trigonal HfMnNiZn$_2$Ge$_4$ [P3m1] was studied in DFT-r2SCAN, where its D$_{calc}$ equals 7.27 g cm⁻³, its energy above the lowest-energy combination of other phases equals 41 meV per atom and its cohesive energy of the solid equals 3.91 eV atom⁻¹.

SrNb2O5 [R3m] was studied in DFT-r2SCAN (remark: the magnetic order is undecided), where its max. atomic moment equals 0.18 μB, its J$_s$ equals 0.03 T, its spin polarization ratio at the Fermi energy (absolute value) equals 27 % and its energy gain of the FM state over the most stable alternative spin configuration equals 0.0 meV per magnetic atom.

Within DFT-PBEsol, the (112) surface plane of tetragonal Ni$_6$PtGa [P4/mmm] is found to have a surface energy γ of 1.9 J m-2.

Within r2SCAN+U, orthorhombic MnFe$_2$In$_3$O$_9$ [Cmcm] is found to have an energy gain ΔE of the lowest spin order identified, collinear or noncollinear, vs. the candidate's own order of 4.4 meV per magnetic atom, a frozen-geometry noncollinear (NCL) energy gain of 3.0 meV per magnetic atom, an angle between the nearest non-collinear spins of 103 °, a noncollinear stabilization energy relative to the most stable collinear configuration of 2.3 meV per magnetic atom, an E(lowest coplanar or collinear) − E(noncoplanar) of 0.0 meV per magnetic atom and an energy gain of the most stable spin configuration, collinear or otherwise, over ferromagnetic alignment of 181 meV per magnetic atom.

Tm2GeTe4 [C2/m] was studied in r2SCAN+rVV10, where its D$_{calc}$ equals 6.93 g cm⁻³ and its energy above the lowest-energy combination of other phases equals 55 meV per atom.

rhombohedral Sc$_2$Co$_4$H [R3m] was studied in DFT-r2SCAN, where its volume equals 12 A^3/atom.

Within DFT-r2SCAN, Fe3Ag [Pm-3m] is found to have an E$_f$ of 0.3 eV atom⁻¹.

Within r2SCAN+U, MgVSiO4 [Imma] is found to have a max. atomic moment of 2.13 μB, a J$_s$ of 0.00 T and an energy gain of the FM state over the most stable alternative spin configuration of -234 meV per magnetic atom.

triclinic Gd$_3$YHf$_3$O$_{11}$ [P1] was studied in DFT-r2SCAN (remark: the magnetic order is undecided), where its max. atomic moment equals 6.86 μB, its J$_s$ equals 0.32 T and its energy gain of the FM state over the most stable alternative spin configuration equals -18 meV per magnetic atom.

Within r2SCAN+DMFT at 600 K with U = 6.1 eV and a fixed double counting, paramagnetic, cubic Hf$_2$Co$_3$IrIn$_2$ [Pn$\bar{3}$m] (u: 6.1, double counting: fixed, bands: r2scan, kelvin: 600) is found to have an E$_g$ (DMFT, paramagnetic) of 0.0 eV, a largest dynamically screened local magnetic moment along a single axis in the paramagnetic phase (DMFT) of 0.53 μB and a largest DMFT instantaneous local moment m$_{inst}$ along the spin quantisation axis of 1.45 μB.

Within r2SCAN+rVV10, orthorhombic Ru$_2$VO$_7$ [Pnma] is found to have a volume of 11 A^3/atom.

The (01$\bar{1}$2) surface plane of rhombohedral CoRhS$_3$ [R$\bar{3}$] (spin-restricted) was studied in DFT-r2SCAN, where its surface energy γ equals 0.8 J m-2.